Q: What does r²SCAN give for Li_Nb in a-NbN (mean over sites) (remark: not checked against measurements; a learned potential made the glass; only 2 sites gave a value; sites were chosen for an easy hop of the host's atom)?
A: The solute–vacancy binding energy for an adjacent Nb vacancy (positive = attraction) is 0.02 eV.

Q: What does PBEsol on r²SCAN geometries give for Zn_Nb in a-Ni60Nb40 (mean over sites) (remark: not checked against measurements; a learned potential made the glass; only 2 sites gave a value; sites were chosen for an easy hop of the host's atom)?
A: The solute–vacancy binding energy for an adjacent Nb vacancy (positive = attraction) is -0.12 eV and the E_m into a neighbouring V_Nb is 0.46 eV.

Task: estimate the PBEsol on r²SCAN geometries result for Zr_Nb in a-Ni60Nb40 (mean over sites) (remark: not checked against measurements; a learned potential made the glass; only 2 sites gave a value; sites were chosen for an easy hop of the host's atom).
Answer: solute–vacancy binding energy for an adjacent Nb vacancy (positive = attraction) 0.16 eV and E_m into a neighbouring V_Nb 0.40 eV